Simulation summary

Within r2SCAN+rVV10, an S atom (in O2S; bonded to 2 O, and to C of the surface) of reacted SO2 (turned into CH3O2S (with CH3 from the slab, on Si)) on α-cristobalite SiO2(101) with 2.4 OSiMe3 and 2.4 OH per nm² (coverage 0.61 per nm²) (remark: one of several forms of this termination; other products may be lower) is found to have a shortest bond length S-O of 1.47 Å, a longest bond length S-O of 1.63 Å, a bond length S-C (to the surface) of 1.80 Å and a height above the adsorbate-free surface's top heavy atom of 0.3 Å.
An S atom (in CH3O3S; bonded to 3 O and C; accepting an H bond from O) of reacted MeSO3H (split into CH3O3S (on Cu) and H (on O)) on pristine Cu2O(111) (coverage 0.81 per nm²) was studied in r2SCAN+rVV10 (remark: another termination may be more stable; the surface is metastable, as it has a lower form; includes a rearrangement of the slab; other products may be lower), where its shortest bond length S-O equals 1.45 Å, its longest bond length S-O equals 1.50 Å, its bond length S-C equals 1.76 Å, its hydrogen-bond length from H to its acceptor (accepted from O) equals 2.58 Å and its height above the adsorbate-free surface's top heavy atom equals 2.1 Å.